| crystal | system | functional | remark | result |
|---|---|---|---|---|
| bare w-ZnO(10-10) | C atom (in CH3; bonded to 3 H, and to Zn of the surface) of the adsorbed product of the step GaMe3 → GaMe2* + Me*, coverage 0.75 per nm² | PBEsol ΔSCF on r2SCAN+rVV10 geometries | not checked against measurements; the product may have lower forms | C 1s core-level shift (CLS) referenced to C with 3 H and one Ga as bonded neighbors in the free TMGa molecule -1.78 eV |
| a-InGaZnO (In:Ga:Zn = 2:3:1) | Ga atom (bonded to 4 O; 3.72 Å from the defect) at interstitial H (charge -1; as a hydroxyl; nearest metals Ga at 2.3 Å, Ga at 2.3 Å, Ga at 2.7 Å, In at 2.8 Å and In at 2.9 Å) | HSE06 on r2SCAN geometries | such values missed their lab check; a learned potential made the glass; metals trap two of the electrons, and in HSE06 such forms are almost never as stable as charge +1 | ⁷¹Ga quadrupolar coupling constant C_Q 19.6 MHz |